First-principles data

r2SCAN+rVV10 on r2SCAN geometries run on Si(111), with one H on each top Si atom, then modified (H replaced by I: 0.9 per nm²), recoil ejection of I from the surface, kick along the outward normal to the I atom, which has 1 I-Si bond to the surface and is outermost, 1.15 nm² cell at 0 K (remark: the same calculation in r2SCAN missed its lab check on differences between elements' cohesive energies) finished: frozen-atom removal energy (to take neutral I far away with every atom frozen) = 3.27 eV
RPBE on r2SCAN geometries run on initially bare Mo(110), then modified (added N: 3.6 per nm²), recoil ejection of Mo from the surface, kick along the outward normal to the Mo atom, which has 10 Mo-Mo and 1 Mo-N bonds to the surface and lies 1.08 Å below the highest atom, 0.84 nm² cell at 0 K (remark: the same calculation in r2SCAN missed its lab check on differences between elements' cohesive energies) finished: frozen-atom removal energy (to take neutral Mo far away with every atom frozen) = 8.31 eV